Calculated properties

intermetallic Hf8Pd [I4/mmm]; r2SCAN+SOC; V/N: 21.2 Å^3/atom
Hg6S5Se [P31m]; r2SCAN (remark: doubtful: two programs disagree under PBEsol); V/N: 26.6 Å^3/atom
Al2CoPt2RuTi2 [C222]; HISS; V/N: 14.0 Å^3/atom
calcium palladium indium nitride (Ca2PdInN) [P4/mmm]; PET-OMat-S (machine-learned potential); V/N: 20.3 Å^3/atom